When the band of the O-H stretch of hydrogen-bonded OH bonded to Si (one mode per cell) at the reacting site after the step O-Hf(C5H5)(NMe2)(OH)* + H2O → O-Hf(C5H5)(OH)2* + HNMe2 (earlier: HfCp(NMe2)3 binds at O-H and loses NMe2 as HNMe2, then H2O replaces the grafted group's NMe2 with OH, releasing HNMe2) on α-cristobalite SiO2(101) with 4.9 single silanols per nm² (1.6 nm² cell) is calculated with r²SCAN+rVV10 (remark: such values missed their lab check in r2SCAN+rVV10; the product may have lower forms; rough for a hydrogen-bonded group), the anharmonicity-corrected wavenumber (Morse model) is 3116 1/cm.
When the surface reaction CCHCHCHCCHCHC_ads → CHCHCCHCHCHC_ads + C_ads over Pt(111) is calculated with RPBE//rev-vdW-DF2, the barrier height from the adsorbed reactant to the transition state is 1.47 eV.
When an N dangling bond bonded to two Si, close to the interface of Si3N4 on polar Al0.25Ga0.75N faces (4.8 Å into the amorphous Si3N4 from interface 2, the N face, (000-1), of Al0.25Ga0.75N against Si3N4, total charge 0, reaction: N-H + H′2 → N-H′ + HH′) is calculated with HISS + transition-state theory with a kT/h prefactor (remark: one path at one site in one model; more than one step, with one saddle converged; HSE06 and r2SCAN have different tops; not checked against measurements), the log10 of the ZPE-corrected forward rate constant in s⁻¹ at 125 °C is 0.7, the log10 of the ZPE-corrected forward rate constant in s⁻¹ at 400 °C is 5.9, the base-10 logarithm of the reverse rate constant (s⁻¹) including zero-point energy at 125 °C is 0.7 and the base-10 logarithm of the reverse rate constant (s⁻¹) including zero-point energy at 400 °C is 5.9.
We ran HSE06 hybrid DFT on Zn substituting for Hf near the a-HfO2/a-In3GaZn2O8 interface (layer: amorphous HfO2, distance from interface 2: 0.9 Å, bonded atoms: 8 O) (remark: one site in one model; a metastable level; includes a wider rearrangement of the stack; involves a charge at which the stack's own anions bond to each other; this method missed its lab check; includes rebonding) and found that its configuration coordinate displacement ΔQ for the 0/-1 transition is 18.4 amu^½ Å.
We ran r²SCAN+rVV10 on the band of the antisymmetric deformation of CH3 bonded to Si and W (mixed with the umbrella of CH3 bonded to Si and W; the lower in wavenumber of 2 such; 2 modes per cell) at the reacting site after the step SiMe3(NMe2) → SiMe3* + NMe2* on clean W(110) surface (cell area 1.1 nm²) (remark: such values missed their lab check in r2SCAN+rVV10; the product may have lower forms) and found that its ω_harm (lowest mode of the band) is 1299 1/cm and its highest harmonic normal-mode frequency within the band is 1312 1/cm.
We ran HSE06 hybrid DFT on interstitial Cu in diamond cubic Si (Fd-3m) (charge 0, spin 1/2, about Td symmetry, nucleus: Si with 4 Si at 2.36 to 2.39 Å and 1 Cu at 2.71 Å, 2.71 Å from the atom with the most spin, mean of 6 alike) (remark: probably depends on the cell's size; the isotropic part lacks core polarization) and found that its isotropic hyperfine interaction with the ²⁹Si nucleus is -21.5 MHz and its ²⁹Si dipolar hyperfine coupling T (A∥ = a_iso + 2T) is -0.27 MHz.
When H2 adsorbed on Ru(0001) precovered with 1.9 cod per nm² (1.59 nm² cell, cod: 1,5-cyclooctadiene) is calculated with rev-vdW-DF2 (remark: an adsorbed state may be short-lived; only a state on top of the layer, and a chemisorbed one may have been missed), the d(H–H) in the adsorbate is 0.76 Å.
We ran r²SCAN+rVV10 on a metal-ferroelectric-metal stack of (001)-oriented P4mm PbZr0.5Ti0.5O3 and Ag(001) electrodes at zero bias (16 cation planes thick, ending in (Zr,Ti)O2 below and PbO above, ordered alloy, fcc Ag strained to fit the film, single domain, polarized away from the top interface) (remark: not checked against measurements) and found that its mean cation–anion relative polar displacement along the plane normal in the bulk is 0.42 Å.
When La on Zr's site next to N on O's site in HfZrO4 (Pc) (polar orthorhombic phase, Hf and Zr in alternate (001) planes, charge +1, spin 1/2, on the O site with 2 Hf and 2 Zr at a mean 2.19 Å, about C1 symmetry, nucleus: La with 7 O at 2.26 to 2.73 Å and 1 N at 2.67 Å, part of the defect, 2.67 Å from the atom with the most spin) is calculated with HSE06 hybrid DFT, the atomic spin population (Voronoi partitioning) is 0.003 electrons, the d-projected spin magnetization within the atom's PAW sphere is 0.001 electrons and the f-electron spin density integrated over the atomic PAW sphere is 0.001 electrons.
When the band of the bend of OH bonded to two Al (mixed with the Si-O stretch of O bonded to two Al and Si; the 2nd highest in wavenumber of 3 such; one mode per cell) at the reacting site before the step O-SiMe3* + AlMe3 → O-AlMe2* + SiMe4 (earlier: SiMe3(NMe2) binds at O-H and loses NMe2 as HNMe2) on hydroxylated α-Al2O3(0001), with 15.3 bridging OH per nm² (1.4 nm² cell) is calculated with rev-vdW-DF2 (remark: not checked against measurements), the infrared intensity per cell for polarization perpendicular to the surface is 47 km/mol.
We ran binary-encounter-Bethe (BEB) theory on G0W0 levels//ωB97X-D3(BJ) on gaseous BH(NEt2) (name: (diethylamido)hydridoboron) (remark: not checked against measurements) and found that its electron energy at the ionization cross section maximum is 72 eV.
We ran binary-encounter-Bethe (BEB) theory on G0W0 levels//ωB97X-D3(BJ) on gaseous SiMe(OH) (name: hydroxo(methyl)silicon) (remark: not checked against measurements) and found that its ⟨σ_ion v⟩ for Maxwellian electrons at kT_e = 2 eV is 3.9e-16 m³/s, its ⟨σ_ion v⟩ for Maxwellian electrons at kT_e = 3 eV is 2.5e-15 m³/s, its ⟨σ_ion v⟩ for Maxwellian electrons at kT_e = 5 eV is 1.4e-14 m³/s and its ⟨σ_ion v⟩ for Maxwellian electrons at kT_e = 10 eV is 6.6e-14 m³/s.
When the reaction Ir(C2H4)2(Cp)* → Ir(C2H4)(Cp)* + C2H4* on Ir(111) precovered with 5.0 O per nm² (surface cell area 1.61 nm²) is calculated with RPBE//rev-vdW-DF2 (remark: the clean surface's value is doubtful), the ΔEa,app (covered − clean), with gas-phase reference states is 0.13 eV.
We ran PBEsol + non-self-consistent spin-orbit coupling on rescaled r²SCAN geometries on an isolated 0.43 nm thick (111) slab of AlRh (Pm-3m) (5 atomic planes, both outermost planes Al, [10-1] transport at 300 K) (remark: not checked against measurements) and found that its ballistic conductance normalised to width is 3.23 G₀/nm, its ballistic conductance per unit cross-sectional area is 0.584 ×10¹⁵ S/m², its area-normalized ballistic conductance relative to bulk is 1.39 and its conductivity relative to bulk at the same constant relaxation time is 0.789.
We ran HSE06-D3(BJ) on r²SCAN+rVV10 geometries on one N2 molecule on free-standing monolayer 1H-MoS2 with two S vacancies, one in each face and as close as they can be (remark: r2SCAN+rVV10 missed its lab check on the few such cases measured; the gas bonds to the opening on its way, and may stay there; the molecule can also react with the sheet; partly strain, at r2SCAN+rVV10's lattice constant) and found that its permeation TS energy (gas-phase reference) is 0.72 eV and its permeation barrier height E(TS) − E(physisorbed) is 0.93 eV.
When the gas-phase dissociative ionization e⁻ + MnCp(CO)(CNMe) → MnCp(CNMe)⁺ + CO + 2 e⁻ (CNMe: methyl isocyanide) is calculated with B2GP-PLYP-D3(BJ)//ωB97X-D3(BJ) (remark: not checked against measurements; a ground state's spin is unsure; spin-contaminated), the thermochemical threshold at 0 K is 5.77 eV.
We ran r2SCAN meta-GGA on a Zn atom (bonded to 4 O; 2.57 Å from the defect) at interstitial H (charge +1; as a hydroxyl; nearest metals Zn at 2.3 Å, Zn at 2.3 Å, Zn at 2.4 Å, Zn at 2.6 Å and Zn at 2.9 Å) in amorphous Ga-Zn-O with Ga:Zn = 1:5 (remark: not checked against measurements; a learned potential made the glass; without the cell's charged background, about 0.2 eV higher per unit of positive charge; with the core hole its sign may differ) and found that its Zn 1s XPS binding energy shift (initial-state approximation) referenced to the mean of all Zn sites in the defect-free film is 0.27 eV and its ΔEB(Zn 1s, initial state) with respect to the same site in the defect-free cell is 0.23 eV.
When one Kr atom in amorphous phase of MgAl2O4 (energetically preferred site in one glass model, centered 1.63 Å from the nearest atom of the unperturbed network, closest approach Kr–O at 2.63 Å) is calculated with PBE0-D3(BJ) on r²SCAN+rVV10 geometries (remark: not checked against measurements; a learned potential made the glass; bonds of the glass change), the binding energy of the dissolved species in the host (free gas as zero, negative if bound) is 2.59 eV.
We ran r²SCAN+rVV10 on the ligand transfer O* + PCl3 → O-PCl2* + Cl*, which hands Cl to a top Ti atom (originally bonded to 5 O) on bare rutile TiO2(110) (1.15 nm² cell) (remark: its electronic state is in doubt; other bonds change too; sensitive to the slab's thickness; the saddle covers only a later part of the step) and found that its interatomic Cl-Ti distance in the activated complex (bond made by the reaction) is 2.38 Å, its interatomic P-O distance in the activated complex (bond made by the reaction) is 1.71 Å, its r(P-Cl) at the TS, bond broken is 2.64 Å and its ω_imag at the TS, lower bound on its absolute value is 72 1/cm.
We ran LC-ωPBE-D3(BJ)/SMD//B3LYP-D4 on HCl-induced splitting of NbO(OH)2-ONbO(OH)2 (Nb2O5 model cluster) at its Nb–O bond under aqueous conditions (1 M pre-complexed etchant, +3 explicit H2O, new metal-ligand bond forms first) (remark: this method missed its lab check; the metal has fewer neighbors than in many solids, so may react far more easily than its film; the metal may hold too few waters; ωB97M-V's barriers on metals are below measured ones; forms with a further bridge, which can be much lower, were left out) and found that its activation free energy at 25 °C (largest rise from the reactants or any earlier minimum) is 33.9 kJ mol⁻¹ and its decadic logarithm of the Eyring–Polanyi rate per bond in s⁻¹ at 25 °C with the pre-formed etchant complex at 1 mol dm⁻³ is 6.8.
We ran PBE0-D3(BJ) on r²SCAN+rVV10 geometries on one Ne atom in amorphous phase of MgSiO3 (remark: not checked against measurements; a learned potential made the glass; in some cells counted from a lower form of the glass) and found that its median activation energy of permeability for 5 model cells (peak of the lowest-barrier path across the glass, gas-phase reference) is 1.72 eV and its 5-cell median of the bottleneck energy on the easiest diffusion path through the glass, relative to the most stable site is 1.50 eV.
We ran ωB97M-V/SMD//B3LYP-D4 with 12 explicit outer waters and a learned potential's vibrations on the aqueous conversion of [Cd(H3SiO4)(OH)(H2O)4] (octahedral, singlet, ligand bound by 1 O, protonated at O ×3) to [Cd(H3SiO4)(OH)(H2O)3] (trigonal bipyramidal, singlet, ligand bound by 1 O, protonated at O ×3) (balanced by liquid water; ligand, in any protonation state: silicate) (remark: not checked against measurements; unsure by about 10 kJ/mol) and found that its standard Gibbs free energy change at 25 °C is 32.0 kJ mol⁻¹.
We ran r²SCAN on HSE06 geometries on a B–S defect pair (B_C–S_C) in 4H-CSi (P63mc) (4H polytype, charge 0, spin 1/2, on the hexagonal site of C and the quasi-cubic site of C, about C1 symmetry, nucleus: B with 4 Si at 1.87 to 1.92 Å, part of the defect, 4.82 Å from the atom with the most spin) (remark: probably depends on the cell's size; in a test radical the isotropic part was over 25% off the all-electron value) and found that its ¹¹B Fermi contact term A_iso is 0.10 MHz and its ¹¹B anisotropic hyperfine constant b (A∥ = a + 2b) is 0.09 MHz.
We ran r²SCAN+rVV10//rev-vdW-DF2 on the reaction Ni(CH2CHCH2)(Cp)* → Ni(cyclo[CCHCHCHCH])(CH2CHCH2)* + H* on Al-terminated Ni2Al3(10-11) (remark: the same calculation in rev-vdW-DF2 missed its lab check; the path may rise further; only an estimate, as no saddle converged) and found that its barrier height from the adsorbed reactant to the transition state is 0.09 eV and its transition-state energy relative to the gas-phase reactant is -1.18 eV.
When Bi transport along the coincidence interface of Rh(111) with α-Al2O3(0001), Al-terminated (commensurate 3:1 interface supercell, rotated 30°, Al2O3 strained -2.2%/-2.2%) is calculated with DFT (PBEsol) (remark: the same calculation in r2SCAN missed its lab check; an idealized interface; the cell's two interfaces act on each other across the thin layer), the Ea along [-101], with any defect formation energy included is 2.49 eV, the Ea along [1-21], with any defect formation energy included is 2.49 eV, the activation energy difference relative to bulk diffusion, along the easiest direction is -1.02 eV and the activation enthalpy of s·δ·Dgb relative to volume diffusion, lowest-energy direction is -2.34 eV.
When the reaction cyclo[CH(SiI)CHCHCHCH]* → cyclo[CH(Si)CHCHCHCH]* + I* on Sc/Si-terminated ScSi(010) (axes c < a < b) is calculated with harmonic transition-state theory on r²SCAN+rVV10//rev-vdW-DF2 (remark: the same calculation in rev-vdW-DF2 missed its lab check on barriers), the log10 kf(200 °C) in s⁻¹ is 11.5, the log10 kf(300 °C) in s⁻¹ is 11.7, the log10 kf(400 °C) in s⁻¹ is 11.7 and the log₁₀(k_−1/s⁻¹), reverse step, per site with θ = 1 for each reacting adsorbate, T = 300 °C is -4.3.
We ran HSE06 hybrid DFT on substitutional Sn on the Zn site (Sn_Zn) in TeZn (F-43m) (ground-state configuration in each charge state) (remark: not checked against measurements) and found that its Ω_rel for q = +1 with EF at the valence-band maximum is 25.5 Å^3, its charge-state +1 relaxation volume, Fermi level pinned to the conduction band edge is 43.0 Å^3, its gradient of formation energy against tensile biaxial strain, (001) plane, charge +1, p-type limit (EF at VBM) is -70 meV/% and its strain derivative of the defect formation energy under uniaxial tension along [110], charge state +1, Fermi level at the VBM is -34 meV/%.
When Hf–N bond cleavage in HfF3-NHHf(OH)3 (a cluster model of an oxidized hafnium nitride surface) by OH⁻ in aqueous solution (hydrolytic pathway, 1 M etchant, 3 added explicit waters) is calculated with r²SCAN-D4/SMD//B3LYP-D4 (remark: this method missed its lab check; includes the metal's uptake of water; the metal may hold too few waters; forms with a further bridge, which can be much lower, were left out), the Gibbs free energy of the reactant complex relative to the separated reactants at 25 °C is -245.8 kJ mol⁻¹, the free energy change from the separate reactants to the Hf-N bond-breaking transition state at 25 °C is -167.1 kJ mol⁻¹ and the ΔGPC relative to isolated reactants (T = 25 °C) is -263.6 kJ mol⁻¹.
When an In atom (bonded to 6 O; 3.90 Å from the defect) at an O vacancy holding one H (charge -1; as H on metal; the missing O was bonded to 1 In, 1 Ga and 2 Zn; nearest metals Ga at 1.7 Å, Zn at 1.9 Å, In at 2.1 Å, Zn at 2.2 Å and Zn at 3.4 Å) in amorphous InGaZnO4 cooled from the melt at 270 K/ps is calculated with HSE06 on r²SCAN geometries (remark: such values missed their lab check, which had only other elements; a learned potential made the glass; metals trap two of the electrons, and in HSE06 such forms are almost never as stable as charge +1), the QCC C_Q for In-115 is -157 MHz.
When N2H4* decomposition to NH2NH* + H* over Rh(211) in the presence of coadsorbed ethylcyclopentadienyl (EtCp) at 1.7 nm⁻² (surface cell area 1.78 nm²) is calculated with RPBE//rev-vdW-DF2 (remark: the clean surface's cell may differ in width), the ΔEa,app (covered − clean), with gas-phase reference states is 0.32 eV.
When an antiparallel bilayer of GaSe-type AlS on HfS2 sliding from AbC AccA to AbC BaaB stacking (stacking sequence read from the bottom up, capital letters denote anions, lattice-matched by strain) is calculated with optB86b-vdW (remark: not checked against measurements; this method probably binds layers somewhat too strongly), the interlayer binding energy (in AbC AccA stacking) is 20.91 meV/Å², the ΔE_slide out of AbC AccA stacking is 18.54 meV per unit cell, the activation energy for interlayer sliding per unit area from AbC AccA stacking is 1.665 meV/Å² and the sliding barrier out of AbC BaaB stacking is 6.71 meV per unit cell.
When P bound to the Os vacancy in AlOs (Pm-3m) (P coordinated by 7 Os and 4 Al, one Al displaced from its lattice site onto the Os sublattice) is calculated with r²SCAN+rVV10 on rescaled r²SCAN geometries (remark: not checked against measurements), the interstitial P–vacancy binding energy without zero-point correction (positive = attractive) is 5.02 eV and the zero-point-corrected vacancy binding energy E_bind of interstitial P (ZPE from r2SCAN, positive when binding is favorable) is 5.06 eV.